Calculated properties

- Al,Y-codoped polar orthorhombic (Pca2_1) ZrO₂ with Al on 6.25% and Y on 6.25% of the cation sites and compensating vacancies on 3.12% of the O sites, relaxed lattice parameters and positions (zero stress), one Zr₂₈Al₂Y₂O₆₂ SQS, no configurational averaging: DFT-PBEsol (remark: not checked against measurements; a more distorted form of the stress-free polar phase is lower) mean optical permittivity 5.26
- zinc-blende Si₀.₅Ge₀.₅, hydrogen at an interstitial site adjacent to gallium replacing silicon (Hᵢ–Ga_Si), an ordered alloy, charge 0, Cs symmetry, local vibrational mode: the 2nd highest of 4 found about its light atoms, in a phonon gap: DFT-r2SCAN (remark: less sure, as it changed much in a smaller cell) share of the mode's kinetic energy (on the defect's H) 0.29, share of the mode's kinetic energy (on a nearby Si, the highest in share of 3 such) 0.11, share of the mode's kinetic energy (on a nearby Si, the 2nd highest in share of 3 such) 0.08, share of the mode's kinetic energy (on a Ge 1.56 Å from the defect's H) 0.08, share of the mode's kinetic energy (on a nearby Si, the 3rd highest in share of 3 such) 0.08, share of the mode's kinetic energy (on a Ga 1.69 Å from the defect's H) 0.08
- O(2×2)/Ru(0001) surface with hcp-site O at 1/4 ML coverage, C atom (in C6H18N3Ti; bonded to 3 H and N; one of 6 alike) of the adsorbed product of the step Ti(NMe2)4 → Ti(NMe2)3* + NMe2*, θ = 0.99 nm⁻²: r2SCAN on r2SCAN+rVV10 geometries (remark: the product may have lower forms; the hole is probably overscreened in this small cell; a charge-transfer final state, so the main line may lie higher) Bader charge of C (with the core hole, counting its charge) -0.75 e, adsorbate's gain of Bader electrons with the core hole (which overstates the charge transfer) 0.68
- α-cristobalite SiO2(101) with 4.9 single silanols per nm², reaction O-H* + SiH2I2 → O-SiHI2* + H2 (first ligand exchange), 1.63 nm² cell: RPBE//r2SCAN+rVV10 (remark: r2SCAN+rVV10 missed its lab check on barriers) activation barrier (from the adsorbed state) 1.42 eV, transition-state energy (relative to the separated reactants) 1.69 eV, reverse barrier (from the adsorbed products) 2.33 eV, overall barrier (largest rise from any state to a later one, desorption included) 1.69 eV
- tBuOH adsorbed on bare monoclinic HfO2(-111), molecularly adsorbed at 0.76 per nm²: r2SCAN+rVV10 (remark: at best metastable, as a reacted form is lower in r2SCAN+rVV10) shortest bond from adsorbate O to surface Hf 2.20 Å, shortest hydrogen bond (O-H···O, from the adsorbate's H to the acceptor) 1.50 Å, largest change in O-H bond length on adsorption 0.083 Å, largest change in C-O bond length on adsorption 0.016 Å
- hexagonal Zr₆CoAs₂ in P6̄2m, r2SCAN-relaxed structure: DFT-r2SCAN mean Fermi velocity 3.33 ×10⁵ m/s
- Ti5Si3 in P63/mcm, dissolved W, rich limits set by the pure elements or spontaneous vacancies, ignoring other compounds: optB86b-vdW on r2SCAN geometries (remark: not checked against measurements) equilibrium activation energy of diffusion as an interstitial, from its most stable site (Ti-rich) 3.05 eV, equilibrium activation energy of diffusion as an interstitial, from its most stable site (Si-rich) 4.29 eV
- amorphous InGaZnO₄ with a low mass density of 4.75 g cm⁻³, Zn atom (bonded to 4 O; 3.90 Å from the defect) at interstitial H (charge -1; as a hydroxyl; nearest metals Ga at 2.5 Å, Zn at 2.7 Å, In at 2.8 Å, In at 3.1 Å and In at 3.1 Å): DFT-r2SCAN (remark: not checked against measurements; a learned potential made the glass; metals trap two of the electrons, and in HSE06 such forms are almost never as stable as charge +1; includes a lasting rearrangement of the glass; without the cell's charged background, about 0.2 eV higher per unit of positive charge; with the core hole its sign may differ) initial-state Zn 1s binding-energy shift (relative to its element's mean in the defect-free film) 0.34 eV, initial-state Zn 1s binding-energy shift (relative to the same atom without the defect) -0.25 eV
- SiH adsorbed on Si-terminated ZrSi2(021) (axes c < a < b): optB88-vdW//rev-vdW-DF2 (remark: the same calculation in rev-vdW-DF2 missed its lab check) formation energy (against SiH4(g) and H2(g)) -0.65 eV
- bare (101̄0) surface of wurtzite ZnO, reaction MoO2Cl2 → MoO2Cl* + Cl* (dissociative adsorption), A = 1.34 nm² per surface cell: r2SCAN+rVV10 Bader charge of the reacting Zn atom at the transition state 1.28 e, Bader charge of the reacting O atom at the transition state -1.27 e, Bader charge of the reacting Mo atom at the transition state 2.55 e, Bader charge of the reacting Cl atom at the transition state -0.58 e
- In-Ga-Zn oxide (amorphous, 1:3:2 metal atomic ratio), O atom (bonded to 1 In, 1 Ga and 1 Zn; 2.94 Å from the defect) at an O vacancy holding two H (charge +2; as one H on metal and a hydroxyl; the missing O was bonded to 2 In, 1 Ga and 1 Zn; nearest metals Ga at 1.7 Å, In at 2.2 Å, Zn at 2.6 Å, In at 2.7 Å and Ga at 3.7 Å): LAK on r2SCAN geometries (remark: such values missed their lab check; a learned potential made the glass) quadrupole coupling C_Q of ¹⁷O 4.38 MHz
- gas-phase reaction FeCpMe(CO)2 → FeCp(CO)2 + Me: CCSD(T)//PBE0-D3(BJ) (remark: a large T1 diagnostic) bond dissociation enthalpy at 298 K 208.1 kJ/mol
- the aqueous half-reaction [Sn(OH)4(H2O)2] + 2 H⁺ + 2 e⁻ ⇌ [Sn(OH)2(H2O)] + 3 H2O: LC-ωPBE-D3(BJ)/SMD//B3LYP-D4 with no outer waters (remark: the same calculation in ωB97M-V/SMD missed its lab check; the method's mean absolute error on like measurements is 0.44 V) standard reduction potential vs SHE 0.24 V
- beta-trisilicon tetranitride in P6₃/m, oxygen replacing nitrogen adjacent to magnesium replacing silicon (ON–MgSi), charge -1, on the N site with 3 Si at 1.73 Å, atom: Mg with 3 N at 1.93 Å and 1 O at 1.98 Å, part of the defect: HSE06 ΔSCF on r2SCAN geometries (remark: such values missed their lab check, which had only other elements; the frozen core may make Mg's shifts 10 to 20% too large) core-level Mg 2p binding-energy shift (relative to Mg on Si's site at charge -2) 1.28 eV
- Ge DB with Ge_2O backbonding near the GeO₂/Ge(001) interface, 0.9 Å into the Ge from interface 1, total charge 0, reaction: Ge• + H2O → Ge-OH + H: DFT-HSE06 (remark: one path at one site in one model; the released atom ends up bonded, not free; an end point may not be fully relaxed; more than one step, with one saddle converged; the path dips below its start; not checked against measurements) forward barrier 1.66 eV
- wurtzite beryllia, vacant beryllium site (VBe), charge -2, atom: O with 3 Be at 1.54 to 1.55 Å, 1.8 Å from the defect: DFT-r2SCAN Bader charge of O (ground state) -1.69 e, change in the Bader charge of O (from the perfect crystal) 0.03 e
- wurtzite AlN with Lu on 33.3% of the cation sites, (0001) film at 0% biaxial strain, one quasi-random Al32Lu16N48 cell, lowest unconstrained path found for polarization reversal in 48 formula units: HSE06 on r2SCAN+rVV10 geometries calculated band gap (at the transition state) 4.0 eV
- gas-phase reaction Sn(NEt2)4 + H2O → Sn(NEt2)3(OH) + HNEt2: r2SCAN-D4//PBE0-D3(BJ) (remark: not checked against measurements; the barrier from the reactants' complex may be much higher) activation enthalpy at 298 K (one step, from separated reactants) -13.2 kJ/mol
- Br/Pt(111) with 3.7 Br atoms nm⁻² adsorbed on the originally clean surface, removal of one surface atom as Pt(g), surface area of 0.80 nm² per cell: r2SCAN+rVV10 (remark: not checked against measurements; an upper bound) removal energy (at the easiest site found, with any ligands taken from the surface) 6.46 eV
- alpha′-Ag₃In: r2SCAN+SOC + Boltzmann transport (remark: the same calculation in r2SCAN missed its lab check) phonon-limited resistivity at 295 K 5.79 μΩ cm, phonon-limited resistivity at 373 K 7.36 μΩ cm, phonon-limited resistivity at 673 K 13.3 μΩ cm
- the aqueous half-reaction [MoOF4(OH)]⁻ + e⁻ ⇌ [MoOF4(OH)]²⁻: PBE0-D3(BJ)/SMD//B3LYP-D4 with no outer waters and a literature proton hydration energy (remark: the same calculation in ωB97M-V/SMD missed its lab check; the method's mean absolute error on like measurements is 0.38 V) standard reduction potential vs SHE 0.18 V
- NiAl(110) (clean surface), Cl atom (bonded to Al and Ni of the surface) of reacted WCl6 (split into Cl4W (on Al and Ni) and 2 × Cl (on Al and Ni)), θ = 1.08 nm⁻²: PBEsol ΔSCF on r2SCAN+rVV10 geometries (remark: not checked against measurements; other products may be lower) core-level Cl 2p3/2 binding-energy shift (relative to Cl bonded to W in gaseous WCl6, after adding the adsorbate-free surface's work function) -2.18 eV
- bare W(110) surface, C atom (in C5H5Ru; bonded to H, 2 C and Ru; one of 5 alike) of the adsorbed product of the step RuCp2 → Ru(C5H5)* + C5H5*, θ = 0.88 nm⁻²: r2SCAN ΔSCF on r2SCAN+rVV10 geometries (remark: not checked against measurements; the product may have lower forms) core-level C 1s binding-energy shift (relative to C bonded to H, 2 C and Ru in gaseous RuCp2, after adding the adsorbate-free surface's work function) -0.86 eV, initial-state part of the C 1s shift (relative to C bonded to H, 2 C and Ru in gaseous RuCp2, after adding the adsorbate-free surface's work function) 1.18 eV, final-state (screening) part of the C 1s shift (relative to C bonded to H, 2 C and Ru in gaseous RuCp2, after adding the adsorbate-free surface's work function) -2.04 eV
- the reaction SiHCl3* → SiCl3* + H* on Si-terminated CoSi2(111): rev-vdW-DF2 (remark: this method missed its lab check) activation barrier from the adsorbed reactant 0.60 eV, energy of the transition state relative to the gas-phase reactant 0.21 eV